Within G₀W₀@HSE06, SrMo6Se6 [P-6] (start: HSE06) is found to have a minimum direct G0W0 band gap (HSE06 starting point) of 0.46 eV and a difference between the lowest direct and fundamental band gaps (E_dir − E_g) from G₀W₀ on top of HSE06 of 0.06 eV.
Within G₀W₀@HSE06, ScYbNaS₃ [C2/m] (start: HSE06) is found to have a minimum direct G0W0 band gap (HSE06 starting point) of 0.39 eV and a difference between the lowest direct and fundamental band gaps (E_dir − E_g) from G₀W₀ on top of HSE06 of 0.02 eV.
K₈SrCaW₄ReO₂₄As [P1] (start: HSE06) was studied in G₀W₀@HSE06, where its minimum direct G0W0 band gap (HSE06 starting point) equals 6.42 eV and its difference between the lowest direct and fundamental band gaps (E_dir − E_g) from G₀W₀ on top of HSE06 equals 0.00 eV.
Mo₃NaSe₃ [P6₃/m] (start: HSE06) was studied in G₀W₀@HSE06, where its minimum direct G0W0 band gap (HSE06 starting point) equals 0.47 eV and its difference between the lowest direct and fundamental band gaps (E_dir − E_g) from G₀W₀ on top of HSE06 equals 0.07 eV.